Calculated properties

We ran r²SCAN+rVV10 on Hf$_6$CrSn$_2$ (P-62m) (+3.6% biaxial strain parallel to (10-10)) and found that its density of states within about 0.2 eV of the Fermi energy is 0.706 states/eV per atom, its strain energy is 18.26 meV/atom and its mean in-plane stress (negative in compression) is 4.836 GPa. We ran r²SCAN on Rh$_5$Cu$_2$ (Immm) and found that its density of states within about 0.2 eV of the Fermi energy is 1.267 states/eV per atom. When Mo$_3$Sb (Pm-3n) (+3% biaxial (001) strain at constant perpendicular cell length) is calculated with GGA-PBEsol, the density of states within about 0.2 eV of the Fermi energy is 0.752 states/eV per atom, the strain energy is 46.05 meV/atom and the mean in-plane stress (negative in compression) is 14.28 GPa. We ran r²SCAN on Mn$_5$Rh (P4/mmm) and found that its density of states within about 0.2 eV of the Fermi energy is 0.710 states/eV per atom, its spin polarization near the Fermi level is -48.09 %, its G$_H$ is 46.97 GPa, its Young's modulus (Voigt–Reuss–Hill average) is 121.0 GPa, its elastic stiffness c11 is 135.3 GPa and its elastic stiffness c12 is 78.69 GPa. When LaY$_4$ (I4/m) is calculated with GGA-PBEsol, the density of states within about 0.2 eV of the Fermi energy is 1.579 states/eV per atom, the G$_H$ is 22.30 GPa, the Young's modulus (Voigt–Reuss–Hill average) is 56.21 GPa, the total-energy difference E − E_R-3m is 12.55 meV/atom, the Poisson's ratio ν$_H$ in the Hill approximation is 0.260 and the longitudinal sound speed in the polycrystalline material is 3.645 km s⁻¹. We ran HSE on TiTa$_5$Ge$_3$ (R3) and found that its density of states within about 0.2 eV of the Fermi energy is 0.328 states/eV per atom. When Ca$_2$Co$_3$NiSi$_4$ (C222) (with the lattice vectors of Yb$_2$Co$_3$NiSi$_4$) is calculated with r²SCAN, the density of states within about 0.2 eV of the Fermi energy is 0.469 states/eV per atom. We ran r²SCAN on ordered Hf$_{0.2}$Ti$_{0.8}$W (P4/mmm) and found that its density of states within about 0.2 eV of the Fermi energy is 1.506 states/eV per atom, its G$_H$ is 38.40 GPa, its Young's modulus (Voigt–Reuss–Hill average) is 108.0 GPa, its elastic stiffness c11 is 228.7 GPa, its elastic stiffness c12 is 157.2 GPa and its elastic stiffness c13 is 182.3 GPa.